Calculated properties

Task: estimate the r²SCAN result for an O atom (bonded to 2 In, 1 Ga and 1 Zn; 3.92 Å from the defect) at interstitial H (charge -1; as a hydroxyl; nearest metals Ga at 2.4 Å, Zn at 2.5 Å, In at 2.6 Å, Zn at 2.7 Å and Ga at 3.1 Å) in amorphous phase of In-Ga-Zn-O with 2:1:1 cation stoichiometry (remark: such values missed their lab check; a learned potential made the glass; metals trap two of the electrons, and in HSE06 such forms are almost never as stable as charge +1; includes a lasting rearrangement of the glass).
Answer: quadrupole coupling C_Q of ¹⁷O 3.69 MHz and field-gradient asymmetry η 0.56

Task: estimate the r²SCAN result for an O atom (bonded to 1 In and 2 Ga; 3.00 Å from the defect) at interstitial H (charge +1; as a hydroxyl; nearest metals Ga at 2.5 Å, Ga at 2.5 Å, Ga at 2.7 Å, Ga at 2.7 Å and Ga at 2.8 Å) in amorphous In-Ga-Zn oxide (In:Ga:Zn = 1:4:1) (remark: such values missed their lab check; a learned potential made the glass).
Answer: quadrupole coupling C_Q of ¹⁷O 5.56 MHz and field-gradient asymmetry η 0.59

Q: What does LAK on r2SCAN geometries give for an O atom (bonded to 1 In and 2 Ga; to 1 In, 1 Ga and 1 Zn without the defect; 1.56 Å from the defect) at an O vacancy (charge 0; the missing O was bonded to 2 Ga and 1 Zn; nearest metals Ga at 2.1 Å, Ga at 2.4 Å, Zn at 2.6 Å, In at 3.6 Å and In at 3.6 Å) in amorphous InGaZnO4 of low density (4.75 g/cm³) (remark: such values missed their lab check; a learned potential made the glass)?
A: The quadrupole coupling C_Q of ¹⁷O is 5.32 MHz.

Q: What does HSE06 on r2SCAN geometries give for an O atom (bonded to 3 Ga; 3.29 Å from the defect) at an O vacancy (charge +2; the missing O was bonded to 3 Ga; nearest metals Ga at 2.0 Å, Ga at 2.2 Å, Ga at 2.4 Å, Zn at 3.1 Å and Ga at 3.1 Å) in amorphous Ga-Zn mixed oxide with a molar Ga-to-Zn ratio of 2:1 (remark: such values missed their lab check; a learned potential made the glass)?
A: The quadrupole coupling C_Q of ¹⁷O is 6.41 MHz.

Q: What does LAK on r2SCAN geometries give for an O atom (bonded to 3 Ga; 1.78 Å from the defect) at interstitial H (charge +1; as a hydroxyl; nearest metals Ga at 2.4 Å, Ga at 2.6 Å, Ga at 2.6 Å, Ga at 2.8 Å and Ga at 3.4 Å) in amorphous Ga-Zn mixed oxide with a molar Ga-to-Zn ratio of 5:1 (remark: such values missed their lab check; a learned potential made the glass; includes a lasting rearrangement of the glass)?
A: The quadrupole coupling C_Q of ¹⁷O is -3.65 MHz.

Task: estimate the HSE06 on r2SCAN geometries result for an O atom (bonded to 1 Ga and 3 Zn; 1.67 Å from the defect) at an O vacancy holding two H (charge +2; as one H on metal and a hydroxyl; the missing O was bonded to 1 Ga and 3 Zn; nearest metals Ga at 1.7 Å, Zn at 2.0 Å, Zn at 2.1 Å, Zn at 2.4 Å and Ga at 3.3 Å) in amorphous phase of In-Ga-Zn-O with 1:3:6 cation stoichiometry (remark: such values missed their lab check; a learned potential made the glass; includes a lasting rearrangement of the glass).
Answer: quadrupole coupling C_Q of ¹⁷O -2.32 MHz

Q: What does HSE06 on r2SCAN geometries give for an O atom (bonded to 1 In, 1 Ga and 2 Zn; 3.71 Å from the defect) at an O vacancy (charge 0; the missing O was bonded to 1 In and 2 Ga; nearest metals Ga at 1.4 Å, In at 1.7 Å, Ga at 2.9 Å, Zn at 3.3 Å and Ga at 3.4 Å) in amorphous phase of In-Ga-Zn-O with 1:2:1 cation stoichiometry (remark: such values missed their lab check; a learned potential made the glass)?
A: The quadrupole coupling C_Q of ¹⁷O is -3.30 MHz.

Task: estimate the r²SCAN result for an O atom (bonded to 1 In and 3 Zn; 2.91 Å from the defect) at interstitial H (charge -1; as H on metal; nearest metals Ga at 1.7 Å, Zn at 2.0 Å, Zn at 2.4 Å, Zn at 2.8 Å and Zn at 3.2 Å) in amorphous In-Ga-Zn oxide (In:Ga:Zn = 2:1:3) (remark: such values missed their lab check; a learned potential made the glass; usually not the lowest form at this charge; the sign means little, as η is near 1).
Answer: quadrupole coupling C_Q of ¹⁷O -2.47 MHz and field-gradient asymmetry η 0.92

Q: What does HSE06 on r2SCAN geometries give for an O atom (bonded to 2 In and 1 Zn; 3.68 Å from the defect) at interstitial H (charge +1; as a hydroxyl; nearest metals Zn at 2.4 Å, Zn at 2.5 Å, In at 2.6 Å, In at 2.7 Å and In at 2.9 Å) in amorphous In-Zn mixed oxide with a molar In-to-Zn ratio of 2:1 (remark: such values missed their lab check; a learned potential made the glass)?
A: The quadrupole coupling C_Q of ¹⁷O is 5.03 MHz.

Q: What does r²SCAN give for an O atom (bonded to 2 In and 2 Zn at 1.94 to 2.34 Å) in amorphous In-Zn mixed oxide with a molar In-to-Zn ratio of 1:2 (quenched structure 2, no defects) (remark: such values missed their lab check; a learned potential made the glass; the sign means little, as η is near 1)?
A: The quadrupole coupling C_Q of ¹⁷O is -2.04 MHz and the field-gradient asymmetry η is 0.92.

Task: estimate the LAK on r2SCAN geometries result for an O atom (bonded to 2 Ga and 1 Zn; 3.23 Å from the defect) at an O vacancy holding one H (charge +1; as H on metal; the missing O was bonded to 2 Ga and 1 Zn; nearest metals Ga at 1.7 Å, Zn at 1.8 Å, Ga at 3.0 Å, Zn at 3.5 Å and Zn at 3.5 Å) in amorphous Ga-Zn oxide (Ga:Zn = 1:5) (remark: such values missed their lab check; a learned potential made the glass; includes a lasting rearrangement of the glass).
Answer: quadrupole coupling C_Q of ¹⁷O 5.76 MHz

Q: What does r2SCAN with semicore states give for an O atom (bonded to 1 Ga and 3 Zn at 1.80 to 2.36 Å) in amorphous phase of In-Ga-Zn-O with 1:1:4 cation stoichiometry (quenched structure 1, no defects) (remark: such values missed their lab check; a learned potential made the glass)?
A: The quadrupole coupling C_Q of ¹⁷O is -3.57 MHz.

Q: What does LAK on r2SCAN geometries give for an O atom (bonded to 1 In, 2 Ga and 1 Zn; 3.07 Å from the defect) at interstitial H (charge -1; as H on metal; nearest metals Zn at 1.6 Å, In at 2.3 Å, In at 2.6 Å, Ga at 3.4 Å and In at 3.6 Å) in amorphous In-Ga-Zn oxide (In:Ga:Zn = 2:2:1) (remark: such values missed their lab check; a learned potential made the glass; usually not the lowest form at this charge)?
A: The quadrupole coupling C_Q of ¹⁷O is 2.98 MHz.

Q: What does r²SCAN give for an O atom (bonded to 2 In, 1 Ga and 1 Zn; 3.37 Å from the defect) at an O vacancy holding one H (charge +1; as H on metal; the missing O was bonded to 4 In; nearest metals In at 2.1 Å, In at 2.3 Å, In at 2.3 Å, In at 2.5 Å and Ga at 3.5 Å) in amorphous phase of In-Ga-Zn-O with 3:1:2 cation stoichiometry (remark: such values missed their lab check; a learned potential made the glass)?
A: The quadrupole coupling C_Q of ¹⁷O is 2.40 MHz and the field-gradient asymmetry η is 0.49.

Task: estimate the r²SCAN result for an O atom (bonded to 2 In and 2 Zn at 2.02 to 2.21 Å) in amorphous In-Ga-Zn oxide (In:Ga:Zn = 1:1:2) (defect-free, quenched sample 6) (remark: such values missed their lab check; a learned potential made the glass).
Answer: quadrupole coupling C_Q of ¹⁷O -3.50 MHz and field-gradient asymmetry η 0.60

Q: What does HSE06 on r2SCAN geometries give for an O atom (bonded to 3 In and 1 Zn; 2.29 Å from the defect) at interstitial H (charge -1; as H on metal; nearest metals In at 1.9 Å, In at 2.0 Å, In at 2.2 Å, In at 3.2 Å and Zn at 3.3 Å) in amorphous In-Zn oxide (In:Zn = 5:1) (remark: such values missed their lab check; a learned potential made the glass; usually not the lowest form at this charge)?
A: The quadrupole coupling C_Q of ¹⁷O is 1.77 MHz.

Task: estimate the LAK on r2SCAN geometries result for an O atom (bonded to 2 In and 1 Zn; 3.26 Å from the defect) at an O vacancy (charge 0; the missing O was bonded to 1 In and 3 Zn; nearest metals In at 1.5 Å, Zn at 1.8 Å, Zn at 1.9 Å, Zn at 2.6 Å and Zn at 3.0 Å) in amorphous phase of In-Ga-Zn-O with 5:1:6 cation stoichiometry (remark: such values missed their lab check; a learned potential made the glass).
Answer: quadrupole coupling C_Q of ¹⁷O 3.01 MHz

Task: estimate the r2SCAN with semicore states result for an O atom (bonded to 3 In and 1 Zn at 1.96 to 2.22 Å) in amorphous phase of In-Ga-Zn-O with 4:2:3 cation stoichiometry (quenched structure 6, no defects) (remark: such values missed their lab check; a learned potential made the glass).
Answer: quadrupole coupling C_Q of ¹⁷O 2.14 MHz

Q: What does LAK on r2SCAN geometries give for an O atom (bonded to 2 In and 1 Ga; to 3 In and 1 Ga without the defect; 1.90 Å from the defect) at an O vacancy (charge +2; the missing O was bonded to 2 In and 1 Ga; nearest metals In at 2.5 Å, In at 2.6 Å, Ga at 2.9 Å, Ga at 3.1 Å and In at 3.5 Å) in amorphous In-Ga mixed oxide with a molar In-to-Ga ratio of 3:1 (remark: such values missed their lab check; a learned potential made the glass)?
A: The quadrupole coupling C_Q of ¹⁷O is 3.57 MHz.

Task: estimate the r²SCAN result for an O atom (bonded to 1 In and 2 Ga; 3.77 Å from the defect) at interstitial H (charge +1; as a hydroxyl; nearest metals Ga at 2.4 Å, In at 2.6 Å, In at 2.6 Å, In at 2.9 Å and In at 3.2 Å) in amorphous In-Ga oxide (In:Ga = 1:1) (remark: such values missed their lab check; a learned potential made the glass; the sign means little, as η is near 1).
Answer: quadrupole coupling C_Q of ¹⁷O 3.55 MHz and field-gradient asymmetry η 0.90

Task: estimate the LAK on r2SCAN geometries result for an O atom (bonded to 3 Ga; 3.94 Å from the defect) at an O vacancy holding two H (charge +2; as one H on metal and a hydroxyl; the missing O was bonded to 3 Ga; nearest metals Ga at 1.8 Å, Ga at 1.9 Å, Ga at 2.4 Å, Ga at 3.1 Å and Ga at 3.5 Å) in a-Ga2O3 (remark: such values missed their lab check; a learned potential made the glass).
Answer: quadrupole coupling C_Q of ¹⁷O 5.66 MHz

Task: estimate the r²SCAN result for an O atom (bonded to 1 In, 1 Ga and 1 Zn; 3.60 Å from the defect) at interstitial H (charge +1; as a hydroxyl; nearest metals Ga at 2.4 Å, Ga at 2.5 Å, Ga at 2.5 Å, Ga at 2.7 Å and In at 3.2 Å) in amorphous In-Ga-Zn oxide (In:Ga:Zn = 1:3:2) (remark: such values missed their lab check; a learned potential made the glass).
Answer: quadrupole coupling C_Q of ¹⁷O -5.46 MHz and field-gradient asymmetry η 0.82

Task: estimate the HSE06 on r2SCAN geometries result for an O atom (bonded to 3 In at 2.08 to 2.16 Å) in amorphous In-Ga-Zn oxide (In:Ga:Zn = 10:1:1) (defect-free, quenched sample 2) (remark: such values missed their lab check; a learned potential made the glass).
Answer: quadrupole coupling C_Q of ¹⁷O 5.45 MHz

Q: What does r2SCAN with semicore states give for an O atom (bonded to 2 In and 2 Zn at 1.95 to 2.17 Å) in amorphous phase of In-Ga-Zn-O with 5:1:3 cation stoichiometry (quenched structure 2, no defects) (remark: such values missed their lab check; a learned potential made the glass)?
A: The quadrupole coupling C_Q of ¹⁷O is -1.79 MHz.